* the reaction Si2H6* + Cl* → SiH3SiH2* + HCl* on Si-terminated NbSi2(10-12) precovered with 9.1 Cl per nm², 1.53 nm² cell: harmonic transition-state theory on RPBE//rev-vdW-DF2 (remark: the surface itself rearranges; the layer rearranges into a lower form than its reference; an adsorbed state may be short-lived; it may split as it lands; the layer rearranges into a higher form than its reference, and a lower one may exist; the layer has a lower arrangement that the search missed; the barrier may be too high, as the path starts above the reactants' lowest state; the search may have missed a lower arrangement of the layer; may include a further rebuilding of the surface) log10 of the forward rate coefficient in s⁻¹ per surface site at 200 °C, for unit coverages of the reactants -18.4, log10 of the forward rate coefficient in s⁻¹ per surface site at 300 °C, for unit coverages of the reactants -13.1, log10 of the forward rate coefficient in s⁻¹ per surface site at 400 °C, for unit coverages of the reactants -9.4
* diamond-cubic Ge [Fd-3m], C on Ge's site next to N on Ge's site, at the measured lattice, charge -2, spin 1/2, about C1 symmetry, nucleus: Ge with 3 Ge at 2.49 to 2.54 Å, 3.22 Å from the atom with the most spin: r2SCAN on HSE06 geometries (remark: probably depends on the cell's size) ∫(ρ↑ − ρ↓) dV over the atom's Voronoi cell 0.127 electrons
* wet-etch step in which aqueous F⁻ breaks the Si-O bond of the SiGe cluster model SiH2(GeH3)-OH, 3 further explicit waters, etchant at 1 mol/L, associative path: ωB97M-V/C-PCM//B3LYP-D4 (remark: this method missed its lab check) relative Gibbs energy of the pre-reactive complex (25 °C, separated reactants as zero) 20.2 kJ/mol, G(adduct intermediate) − G(separated reactants) at 25 °C 22.6 kJ/mol
* wurtzite BeO, Pb(Be) center: DFT (r2SCAN) μ_Pb in the PAW sphere at defect charge state q = +1 0.22 μB, μ_Pb in the PAW sphere at defect charge state q = -1 0.29 μB
* amorphous InGaZnO4 network, reaction In-O + HF → In-F + H-O of one molecule with one In-O bond, at one 2.1 Å bond picked for a low product, with the attacked In bonded to 5 O, and the leaving O to 2 In and 2 Zn at angles of 101°, 119° and 128° to the bond: r2SCAN on r2SCAN+rVV10 geometries (remark: the same calculation in r2SCAN+rVV10 missed its lab check on reaction energies; a learned potential made the glass; the search is unsure in glasses with a metal; the molecule falls apart with no barrier; the attacked bond doesn't fully break) E(product) − E(empty glass) − E(free molecule) -1.11 eV
* cubic GaAs, Os(Ga) center, charge 0, spin 1/2, about C3v symmetry, nucleus: As with 4 Ga at 2.45 Å, 6.12 Å from the atom with the most spin, mean of 3 alike: PBEsol on HSE06 geometries (remark: sensitive to the k-mesh; the isotropic part lacks core polarization; in a test radical the isotropic part was over 25% off the all-electron value) ⁷⁵As isotropic hyperfine coupling constant a_iso 69.9 MHz, axial component T of the As-75 hyperfine tensor (A∥ = a_iso + 2T) 2.59 MHz
* cubic PtAl2 [Fm-3m], Mn impurity, rich limits set by the pure elements or spontaneous vacancies, ignoring other compounds: PBEsol on r2SCAN geometries (remark: the same calculation in r2SCAN missed its lab check) equilibrium activation energy for diffusion by the Al vacancy mechanism, relative to its most stable site (Pt-rich limit) 2.13 eV, equilibrium activation energy for diffusion by the Al vacancy mechanism, relative to its most stable site (Al-rich limit) 4.26 eV
* C2H4* on Hf/N-terminated HfN(100): RPBE//rev-vdW-DF2 (remark: the same calculation in rev-vdW-DF2 missed its lab check on binding energies) ΔG of adsorption at 200 °C and a pressure of 10 Pa, harmonic adsorbate model 0.61 eV, ΔG of adsorption at 300 °C and a pressure of 10 Pa, harmonic adsorbate model 0.85 eV, ΔG of adsorption at 400 °C and a pressure of 10 Pa, harmonic adsorbate model 1.09 eV
* NH2 on unpassivated, bare Re(0001), coverage 0.95 per nm², intact: r2SCAN+rVV10 deformation energy of the surface 0.25 eV, deformation energy of the adsorbate 0.02 eV, interaction energy (E_int) of the distorted fragments, adsorbate and surface -3.61 eV, nonlocal dispersion contribution to the adsorption energy -0.18 eV, ΔZPE_ads 0.20 eV, highest harmonic vibrational frequency of the adsorbate 3508 1/cm
* interfacial Zr at coincident Ru(0001)/TaN(0001) (WC type, Ta-terminated), one solute atom per 1.01 nm², matched at 16:13 surface cells, rotated by 13.9°, TaN strained by 2.2% and 2.2%: DFT (r2SCAN) (remark: this method missed its lab check; an idealized interface, with no sites tried inside the TaN; the host has moments that may be an artifact; the conductor would break within itself first) Δ(2γ_int) per solute atom in the Rice-Wang model, solute on the Ru fracture surface (negative = embrittling) -1.24 eV, change in ideal work of separation per area, solute remaining on the Ru surface -0.20 J m-2
* tetragonal InAlP2 [P-4m2], Ti(Al) center: DFT (r2SCAN) Bader charge of the Ti atom in charge state +1 1.65 e, Bader charge of the Ti atom in charge state 0 1.53 e, Bader charge of the Ti atom in charge state -1 1.34 e
* a-SiO2 surface, F surface density 4.1 nm⁻², ligand transfer F* + Ga(CH3)3 → CH3* + GaF(CH3)2, which hands CH3 to a top Si atom (originally bonded to 3 O and 1 F), 1.45 nm² cell: RPBE//r2SCAN+rVV10 (remark: r2SCAN+rVV10 missed its lab check on barriers; one patch of a glass that a learned potential made; the surface is metastable, as it has a lower form) activation energy from the adsorbed state 1.35 eV, E_TS relative to the separated reactants 1.66 eV, reverse activation energy from the adsorbed products 1.51 eV, E_a,overall (largest rise from any state to a later one, incl. desorption) 1.66 eV
* CuAu-I ordered InGaAs2, H(i)–V(As) pair, In and Ga in alternate (001) planes (the real alloy is mostly random), charge +2, C2v symmetry, local vibrational mode: the 2nd highest of 3, a bend or wag of H across its bonds to In and In: DFT (r2SCAN) (remark: the structure may be metastable in r2SCAN) harmonic vibrational frequency 682 1/cm, harmonic mode frequency ω (64-site supercell, Brillouin zone sampled at one point) 686 1/cm, harmonic vibrational frequency of the deuterated defect (H → D) 484 1/cm
* α-Al2O3 [R-3c], Mg on Al's site next to Y on Al's site, charge +1, spin 1, about C1 symmetry, nucleus: Al with 6 O at 1.83 to 2.01 Å, 1.88 Å from the atom with the most spin: DD-PBE0 on HSE06 geometries (remark: the isotropic part lacks core polarization) a_iso(²⁷Al) -13.3 MHz, ²⁷Al anisotropic hyperfine constant b (A∥ = a + 2b) 0.61 MHz
* wurtzite-structure Al0.75Sc0.25N with 6.25% cation-site occupancy by hafnium and 2.08% charge-compensating metal-site vacancies, (0001) film at -3% biaxial strain, one quasi-random Al32Sc12Hf3N48 cell, uniform polarization reversal through the layered hexagonal structure: DFT (r2SCAN) (remark: not checked against measurements) ΔE_sw (switching barrier) 395.6 meV per formula unit, relative energy of the reversed state (initial state = 0, dopants not redistributed) 9.8 meV per formula unit, half the switched polarization along c 119.8 μC/cm2
* bare Ru(0001), band of the up-and-down vibration of H bonded to three Ru (one mode per cell) at the reacting site after the step OMe* → H2C=O* + H* (earlier: OMe is adsorbed alone), 1.0 nm² cell: rev-vdW-DF2 (remark: not checked against measurements; the product may have lower forms) IR band intensity per simulation cell (electric field along the surface normal) 0.0 km/mol
* bare RuO2(110), ordered monolayer of the sulfonic acid C4H10O3S (R-SO3H → RSO3* + H*, R = butyl, H* on a surface anion), 2.55 molecules per nm², 1 per cell: BEEF-vdW on rev-vdW-DF2 geometries (remark: this kind of calculation missed its lab check; r2SCAN+rVV10's magnetism here may be an artefact; such changes were mostly too negative; without spin, though the layer may be magnetic) ΔWF upon coating -0.15 eV
* O vacancy near the HfO2/Ga-terminated GaAs(001) interface, 3.5 Å into the amorphous HfO2 from interface 2, the lower cation-terminated (001) face of GaAs against HfO2, at a site bonded to 2 Hf: hybrid DFT (HSE06) (remark: one site in one model) net spin polarization N↑ − N↓ in charge state +1 1 μB, shortest Hf–Hf internuclear distance across the vacancy with defect charge q = +1 3.79 Å, largest atomic Hirshfeld spin population, on Hf, charge state +1 0.35 μB
* hexagonal HfB2 [P6/mmm], W impurity, rich limits set by the pure elements or spontaneous vacancies, ignoring other compounds: RPBE on r2SCAN geometries (remark: the same calculation in r2SCAN missed its lab check; may not be converged with the cell's size; this route is in doubt) equilibrium activation energy for diffusion by the Hf vacancy mechanism, relative to its most stable site (Hf-rich limit) 10.47 eV, equilibrium activation energy for diffusion by the Hf vacancy mechanism, relative to its most stable site (B-rich limit) 7.53 eV
* second intermediate in the aqueous cleavage of the Ta-N bond of TaO(OH)2-NHTaO(OH)2 (a cluster model of the oxidised surface of a nitride of Ta) by HF2⁻, 3 further explicit waters, etchant at 1 mol/L, a path on which the metal first binds the new group; at this point: with the bond whole and a new group other than water on the metal: ωB97M-V/SMD//B3LYP-D4 Wiberg bond index of the Ta–N bond to the leaving group 0.47, central Ta atomic charge (IAO) 2.04 e, leaving N atom charge (IAO) -0.97 e
* the aqueous cleavage of the Si-Ge bond of Si(GeH3)(OH)2-GeH3 (a cluster model of SiGe) by OH⁻, 2 further explicit waters, etchant at 1 mol/L, associative path: ωB97M-V/SMD//B3LYP-D4 (remark: this method missed its lab check) electronic complexation energy (reactant complex minus separated reactants) -86.3 kJ/mol, relative electronic energy of TS1 (Si–O bond forming, separated reactants = 0) -36.7 kJ/mol, electronic energy of formation of the first intermediate (adduct) from the isolated reactants -83.6 kJ/mol, electronic energy of the silicon–germanium bond cleavage transition state (TS2) referenced to the infinitely separated reactants -81.4 kJ/mol, relative electronic energy of the second intermediate (bond cleaved, new group at the center, separated reactants set to zero) -115.4 kJ/mol, electronic energy of TS3 (H transfer) relative to the separated reactants -86.2 kJ/mol
* OsAl [Pm-3m], Mn on Os's site: DFT (r2SCAN) (remark: not checked against measurements) solution energy of Mn relative to bulk Mn and bulk Os -0.23 eV
* Hf at the coincidence interface of Cu(111) with Ta-terminated WC-type TaN(0001), one solute atom per 0.66 nm², matched at 4:3 surface cells, rotated by 30°, TaN strained by -0.6% and -0.6%: DFT (r2SCAN) (remark: this method missed its lab check; an idealized interface, with no sites tried inside the TaN; the host has moments that may be an artifact; the conductor would break within itself first) ΔW_sep per solute atom (Rice-Wang), solute on the TaN fracture surface, negative for embrittlement 0.23 eV, change in interfacial work of separation ΔW_sep per area, solute on the TaN side after fracture 0.06 J m-2
* bare rutile SnO2(110), etch step *OH + *OH → *O + H2O(g) (H2O forming from OH and a neighbouring OH; once the site has reacted with 2 HBr), 1.29 nm² cell: r2SCAN+rVV10 (remark: sensitive to the slab's thickness; the initial surface may have a lower form) zero-point vibrational energy correction to the barrier -0.13 eV, ZPE correction to ΔE to the separated products -0.13 eV